## complex of a regular Si–Si bond and added S close to the Si(001)–SiO₂ interface (structural model 2), 1.9 Å into the Si from interface 1
HSE results
remark: one site in one model; one charge is only metastable; this method missed its lab check
ε(+2/+1) − E_VBM, Si: -0.11 eV